Calculated properties

| crystal | system | theory | remark | result |
|---|---|---|---|---|
| reaction Rh(EtCp)(cod)* → Rh(cyclo[CH2CH2CHCHCH2CHCHCH])(EtCp)* + H* on Rh(211) precovered with 11.2 H per nm² | 1.78 nm² cell, cod: 1,5-cyclooctadiene | rev-vdW-DF2 | the barrier may be too high, as the path starts above the reactants' lowest state | stretched C-H bond length in the TS geometry (bond breaking) 1.56 Å; imaginary frequency of the transition state (magnitude, rigid slab) 916 1/cm; Q_ads^TS (Bader, net) -0.05 e; ΔE_ZPE‡ for the forward reaction -0.20 eV |
| reaction Ru(hfac)2(CO)2* → Ru(CF3C(O)CC(CF3)O)(hfac)(CO)2* + H* on Ru(0001) precovered with 15.7 Zn per nm² | 1.59 nm² cell, hfac: hexafluoroacetylacetonate | rev-vdW-DF2 | the barrier may be too high, as the path starts above the reactants' lowest state | stretched C-H bond length in the TS geometry (bond breaking) 2.14 Å; imaginary frequency of the transition state (magnitude, rigid slab) 586 1/cm; Q_ads^TS (Bader, net) -1.60 e; ΔE_ZPE‡ for the forward reaction -0.30 eV |
| step from cyclo[CCHCHCHCHCH]* and O* (initial state) to cyclo[CCCHCHCHCH]* and OH* (final state) on the Ir(100) facet | - | rev-vdW-DF2 | the barrier may be too low, as DFT didn't follow the whole path | stretched C-H bond length in the TS geometry (bond breaking) 1.51 Å; length of the forming H-O bond in the transition state 1.13 Å; imaginary frequency of the transition state (magnitude, rigid slab) 756 1/cm; Q_ads^TS (Bader, net) -0.83 e; ΔE_ZPE‡ for the forward reaction -0.14 eV |